First-principles data

- rhombohedral Cu₂Cr₃NbS₈ (#166): DFT (PBEsol) cell volume per atom 16.6 A^3/atom
- rhombohedral Al₂HfVN₄ (#160): SevenNet-l3i5 (machine-learned potential) cell volume per atom 9.6 A^3/atom